- Ga2O3 in the amorphous phase, Ga atom (bonded to 4 O; 2.46 Å from the defect) at an O vacancy holding two H (charge 0; as two H on metals; the missing O was bonded to 3 Ga; nearest metals Ga at 1.6 Å, Ga at 2.0 Å, Ga at 2.1 Å, Ga at 3.0 Å and Ga at 3.6 Å): DFT-r2SCAN (remark: such values missed their lab check; a learned potential made the glass) ⁷¹Ga quadrupole coupling C_Q (eQV_zz/h) -12.1 MHz, EFG asymmetry parameter η 0.87
- interstitial H in non-crystalline Sn-Zn oxide of metal ratio Sn:Zn = 1:1, site average: DFT-r2SCAN (remark: a learned potential made the glass; not checked against measurements; leaves out levels buried in the valence band, so may be too shallow; some of its traps are shallow in r2SCAN, and may ionise in a larger cell) KS defect level (filled) relative to CBM, q = -1, hydroxyl configuration beside two trapped electrons -0.31 eV
- zincblende indium(III) phosphide, In(P) defect, charge +3, spin 1/2, about Cs symmetry, nucleus: P with 4 In at 2.54 to 2.56 Å, 7.39 Å from the atom with the most spin, mean of 2 alike: DD-PBE0 on HSE06 geometries (remark: this charge is never the stable one; the isotropic part lacks core polarization) isotropic component of the phosphorus-31 hyperfine tensor 18.8 MHz, ³¹P anisotropic hyperfine coupling constant b (A∥ = a + 2b) 5.68 MHz
- splitting of Zn(C2H5)2* into Zn(C2H5)* and C2H5* on the (110) face of molybdenum with preadsorbed chlorine at 8.0 × 10¹⁴ cm⁻², surface cell area 1.12 nm²: r2SCAN+rVV10//rev-vdW-DF2 (remark: the same calculation in rev-vdW-DF2 missed its lab check on clean surfaces' barriers; the saddle has no imaginary mode on a rigid slab; the layer rearranges into a higher form than its reference, and a lower one may exist) energy of the activated complex relative to the reactant in the gas phase -0.56 eV, difference in gas-referenced transition-state energy between the covered and clean surfaces (covered − clean) 1.37 eV
- the gas-phase dissociative ionization e⁻ + Rh(iPr-amd)(C2H4) → Rh(C2H4)⁺ + iPr-amd + 2 e⁻, iPr-amd: N,N'-diisopropylacetamidinato: B2GP-PLYP-D3(BJ)//ωB97X-D3(BJ) (remark: not checked against measurements) 0 K thermochemical threshold energy 10.65 eV
- amorphous In-Ga-Zn oxide (In:Ga:Zn = 3:2:1), In atom (bonded to 6 O at 2.10 to 2.38 Å), defect-free, quenched sample 5: r2SCAN with semicore states (remark: such values missed their lab check, which had only other elements; a learned potential made the glass) C_Q(¹¹⁵In) 308 MHz
- reaction Al(N(CH3)2)I2* → Al(N(CH3)2)I* + I* on Al/Cu-terminated η2-CuAl(001) (axes b < c < a): harmonic transition-state theory on optB88-vdW//rev-vdW-DF2 (remark: the same calculation in rev-vdW-DF2 missed its lab check on barriers) log10 k_fwd (s⁻¹) at 200 °C 9.7, log10 k_fwd (s⁻¹) at 300 °C 10.2, log10 k_fwd (s⁻¹) at 400 °C 10.6, log10(k_rev/s⁻¹) at 300 °C, per site at unit coverages 8.1, log10 γ at 300 °C, γ = reaction probability per gas-surface collision 0.0
- bixbyite indium sesquioxide, C(O) defect, spin magnetic moments of 1 and 0 μB in charge states +5 and +4, respectively, metastable in charge state +4: DD-r2SCAN (remark: it has rearranged away from the named sites; one charge is never the lowest (negative U); the same atoms are lower as another defect; an unsure charge correction; the host also self-traps holes; such values missed their lab check) PL FWHM (0 K, hole capture, initial charge +4) 0.41 eV